P4mm BaTiO$_{3}$(001) slab between two RuO$_{2}$-terminated SrRuO$_{3}$(001) electrodes held at the same potential, 17 cation planes thick, ending in BaO, cubic perovskite SrRuO3 strained to fit the film, abrupt single-domain model, at the interface that the polarization points away from; r2SCAN+rVV10 (remark: not checked against measurements); area-normalised count of contacts from film oxygen to electrode ruthenium: 6.4 per nm²; min. contact length (film O to electrode Ru): 1.97 Å; average O(film)–Ru(electrode) bond length: 1.97 Å; area-normalised count of contacts from film barium to electrode oxygen: 25.4 per nm²; min. contact length (film Ba to electrode O): 2.88 Å; average Ba(film)–O(electrode) bond length: 2.88 Å
short-circuited Ru(0001)/Hf$_{0.5}$Zr$_{0.5}$O$_{2}$(111)/Ru(0001) capacitor with a polar Pca2_1 film, 6 cation planes thick, ordered alloy, hcp Ru strained to fit the film, abrupt single-domain model, polarization counted from cubic fluorite, with 1/4 O added for each outermost cation at its top interface, polarized away from the top interface, at the interface that the polarization points away from; r2SCAN+rVV10 (remark: not checked against measurements); area-normalised count of contacts from film oxygen to electrode ruthenium: 15.5 per nm²; min. contact length (film O to electrode Ru): 1.97 Å; average O(film)–Ru(electrode) bond length: 2.11 Å; area-normalised count of contacts from film hafnium to electrode ruthenium: 15.5 per nm²; min. contact length (film Hf to electrode Ru): 3.13 Å; average Hf(film)–Ru(electrode) bond length: 3.51 Å
polar Pca2_1 Hf$_{0.5}$Zr$_{0.5}$O$_{2}$(001) slab between the O faces of two RuO$_{2}$(100) electrodes shorted together, 4 cation planes thick, ordered alloy, rutile RuO2 strained to fit the film, abrupt single-domain model, polarization counted from cubic fluorite, polarity named as it started, at the interface that the polarization points toward; r2SCAN+rVV10 (remark: not checked against measurements; the film distorted out of its phase; the film reconstructed here); area-normalised count of contacts from film oxygen to electrode ruthenium: 7.6 per nm²; min. contact length (film O to electrode Ru): 1.83 Å; average O(film)–Ru(electrode) bond length: 1.98 Å; area-normalised count of contacts from film hafnium to electrode oxygen: 5.0 per nm²; min. contact length (film Hf to electrode O): 2.06 Å; average Hf(film)–O(electrode) bond length: 2.14 Å